Calculated properties

Eu2PBr (11-20) (space group R-3m), thickness t = 6.3 Å; PBEsol; magnetic moment: 3.50 μB/atom